First-principles data

With r2SCAN meta-GGA, we obtain for Be2GaF7 (R-3, #148) a heat of formation of -3.25 eV/atom.

Calculations on AgGaSi2P4 (Pc, #7) with r2SCAN+rVV10 yield a ρ_calc of 3.82 g/cm³, an energy above the convex hull of competing phases of -8 meV atom⁻¹ and an atomization energy per atom of 4.00 eV/atom.

With r2SCAN meta-GGA, we obtain for KBaYS3 (C2/m) a modulus of elasticity in shear of 28 GPa and a Young's modulus E of 71 GPa.

With r2SCAN+rVV10, we obtain for Mg2SnTe4 (I-4, #82) a calculated smallest direct gap of 1.34 eV.

With r2SCAN meta-GGA, we obtain for Cs7Cu3As2 (P-3m1, #164) an incompressibility of 3 GPa.

With HSE06 hybrid DFT, we obtain for schafarzikite-type MgSb2O4 a calculated bandgap energy of 3.42 eV.

Calculations on GeRu3O8 (Pmmm, #47) (double counting: following, bands: r2scan, kelvin: 600, wavelength: 633) with r2SCAN+DMFT at 600 K with no U on the anions (remark: as a metal, which may be false) yield a calculated paramagnetic-state gap in the dynamical mean-field theory calculation of optical properties of 0.0 eV, a DMFT reflectance at 633 nm of 17 %, an α(633 nm) from DMFT of 17.1 per μm, a ∫σ_DMFT(ω)dω/∫σ_band(ω)dω for ħω below 0.5 eV of 91 %, a solar absorptance α_s of the smooth metallic surface (DMFT) of 59 % and a visible light transmittance of a 10 nm metal film (DMFT) of 71 %.

With HSE06 hybrid DFT, we obtain for LiAgIn2Te4 (Pc, #7) a calculated bandgap energy of 1.67 eV.

With r2SCAN meta-GGA, we obtain for Y3S4 (I4/mmm, #139) a ρ_calc of 3.96 g/cm³, an energy above the convex hull of competing phases of 38 meV atom⁻¹, an atomization energy per atom of 5.80 eV/atom and a density of states at the Fermi level of 0.23 per eV per atom.

Calculations on RaLuAcTiO6 (F-43m, #216) with PBE0 yield a calculated smallest direct gap of 5.29 eV, a calculated energy gap including spin-orbit interaction of 5.17 eV, a ρ_calc of 9.05 g/cm³ and an energy above the convex hull of competing phases of 49 meV atom⁻¹.

With r2SCAN+U, we obtain for Cr4Ti5GeO18 (P-1) an incompressibility of 209 GPa.

Calculations on TlSn2Br5 (I4/mcm) with r2SCAN+rVV10 yield a modulus of elasticity in shear of 11 GPa and a Young's modulus E of 28 GPa.

With r2SCAN meta-GGA, we obtain for ThPt15In2Sn2 (P4/mmm, #123) a magnetization M of 0.00 Bohr magnetons per atom.

Calculations on Gd3Au5O12 (P-1, #2) with r2SCAN meta-GGA (remark: the magnetic order is undecided) yield a largest atom-resolved magnetic moment of 6.86 μ_B, a magnetic polarization J of 0.00 T and an E(lowest non-FM order) − E(FM) of -1.2 meV per magnetic atom.

Calculations on the (20-1) surface plane of Pb2SnTa4O13 (Cm, #8) with DFT (PBEsol) yield a surface energy γ of 0.92 J/m².

Calculations on CsMg6Al5Te14 (P1) with r2SCAN, static, by perturbation theory yield a d_powder(ω = 0) of 14.89 pm/V and a static SHG coefficient d for parallel polarizations in the optimal direction of 22.69 pm/V.